1. tetragonal Zr2AuGe2 in P4/mbm: r2SCAN bulk modulus 137 GPa
2. monoclinic TiVN in P21/c: r2SCAN interband ε2 (0.5 eV) 62, interband ε2 (0.75 eV) 50, interband ε2 (1 eV) 41, interband ε2 (1.25 eV) 33, interband ε2 (1.5 eV) 28, interband ε2 (2 eV) 24
3. tetragonal CaAg2O4 in I41/a: HSE06 calculated band gap 2.5 eV
4. monoclinic Ga3Al8 in C2/m: r2SCAN mean Bader basin volume (Ga) 19.4 Å³, mean Bader basin volume (Al) 15.0 Å³
5. rhombohedral Cs4NiAs2 in R-3m: r²SCAN+rVV10 hole mass (in the ab plane) 4.2 m_e, hole mass (along c) 3.2 m_e
6. orthorhombic Ba3Rh3Sn in Cmcm: r2SCAN elastic constant (C44) 15.9 GPa, elastic constant (C55) 20.6 GPa, elastic constant (C66) 18.0 GPa
7. InTi3Se6 in P-3m1: r²SCAN+rVV10 mean Bader charge (In) 0.43 e, mean Bader charge (Ti) 1.69 e, mean Bader charge (Se) -0.92 e
8. hexagonal HfPdSn in P63mc: r2SCAN interband ε2 (3 eV) 17, interband ε2 (5 eV) 11
9. hexagonal Mg2IrSn in P63/mmc: r2SCAN shear modulus 49.0 GPa, Young's modulus 127 GPa, Poisson ratio 0.30, density 7.79 g/cm³, hydrostatic bulk modulus 98.8 GPa, universal anisotropy index 0.35
10. Ti4Zn2N in Fd-3m: r2SCAN field gradient Vzz (Zn) 2.75 ×10²¹ V/m², field gradient's asymmetry (Zn) 0.00, quadrupole coupling size (Zn) 8.12 MHz, highest NQR line (Zn) 2.44 MHz, field gradient Vzz (N) 0.10 ×10²¹ V/m², field gradient's asymmetry (N) 0.00
11. monoclinic Sr4Pt2Bi5 in P2/m: r²SCAN+rVV10 interband ε2 (3 eV) 12, interband ε2 (5 eV) 6.0
12. cubic ScNi4Au in F-43m: r²SCAN + spin-orbit coupling spin magnetisation 0.19 T
13. monoclinic CsTlHg2F8 in P2/m: r2SCAN nearest neighbours (Hg–F) 2.02 Å, nearest neighbours (Tl–F) 2.11 Å, nearest neighbours (Cs–F) 2.89 Å
14. orthorhombic CaMg2Pd in Cmcm: r2SCAN interband ε2 (0.5 eV) 73, interband ε2 (0.75 eV) 46, interband ε2 (1 eV) 29, interband ε2 (1.25 eV) 23, interband ε2 (1.5 eV) 13, interband ε2 (2 eV) 6.2
15. trigonal In3TeI7 in P3m1: r²SCAN+rVV10 electrons per atom (filled shells, In 5s) 1.1, band centre from the valence band top (filled shells, In 5s) -5.40 eV, electrons per atom (filled shells, In 5p) 1.7, electrons per atom (filled shells, Te 5s) 1.7, band centre from the valence band top (filled shells, Te 5s) -9.88 eV, electrons per atom (filled shells, Te 5p) 4.2
16. trigonal LiCaYBr6 in P-31c: r²SCAN+rVV10 formation energy -2.1 eV/atom
17. orthorhombic Ti5NbAl6 in Immm: r2SCAN site moments (Nb) 0.22 μB
18. monoclinic ordered Ba2.5Ca0.5Ag2 in C2/m: r2SCAN field gradient Vzz (Ca) 3.79 ×10²¹ V/m², field gradient's asymmetry (Ca) 0.37, quadrupole coupling size (Ca) 3.74 MHz, highest NQR line (Ca) 0.790 MHz
19. cubic Y7Sc in Fm-3m: r2SCAN (remark: metallic, and in good metals electrons carry most of the heat) bulk over shear modulus 1.57, longitudinal sound speed 4.09 km/s, transverse sound speed 2.40 km/s, mean sound speed 2.66 km/s, Debye temperature 247 K, minimum lattice thermal conductivity 0.48 W/(m K)
20. orthorhombic Pd3Sn2Sb in Cmcm: r2SCAN permittivity at 633 nm (ε1) -12, permittivity at 633 nm (ε2) 15
21. CdSbCl in Ima2: r²SCAN + spin-orbit coupling valence spin splitting 25 meV, valence spin splitting coefficient α 0.30 eV Å, conduction spin splitting 65 meV
22. tetragonal CaLa3Zn2 in P4/mmm: r2SCAN wavelength (dip in reflectance) 560 nm, reflectance (dip in reflectance) 59 %
23. monoclinic Ba2HoPaSb4 in P2/m: r²SCAN+rVV10 nearest neighbours (Pa–Sb) 3.05 Å, nearest neighbours (Ho–Sb) 3.12 Å, nearest neighbours (Ba–Sb) 3.46 Å
24. orthorhombic ReSe2Cl12 in Fdd2: r²SCAN+rVV10 electrons per atom (filled shells, Re 5d) 5.0, band centre from the valence band top (filled shells, Re 5d) -2.98 eV, electrons per atom (filled shells, Se 4p) 3.0, electrons per atom (filled shells, Cl 3p) 5.2, band centre from the valence band top (filled shells, Cl 3p) -2.97 eV